La2Al2Ge3 [C2/m] was studied in r2SCAN+rVV10, with independent particles, where its optical constant k of the film at 193 nm equals 2.36 and its n_film(193 nm) equals 1.06. Fe6CoGe [R-3m] was studied in r2SCAN, with independent particles, where its optical constant k of the film at 193 nm equals 1.65, its n_film(193 nm) equals 1.61 and its thickness for OD 3 at 193 nm equals 66 nm. Mg2Ga2S5 [P-3m1] was studied in r2SCAN+rVV10 with the gap of HSE06, with independent particles, where its optical constant k of the film at 193 nm equals 1.76 and its n_film(193 nm) equals 3.03. TaNb2Mo2 [I4/mmm] was studied in r2SCAN, with independent particles, where its optical constant k of the film at 193 nm equals 3.07, its n_film(193 nm) equals 1.01 and its thickness for OD 3 at 193 nm equals 36 nm. Dy2CO [R-3m] was studied in r2SCAN, with independent particles, where its optical constant k of the film at 193 nm equals 1.21 and its n_film(193 nm) equals 2.35.